First-principles data

Calculations on Sb substituting for S (site 2 of 3) in Cu2MnSiS4 (Pmn21) (1 in 16) with SevenNet-0 (machine-learned potential) yield a substitution energy of 2.1 eV.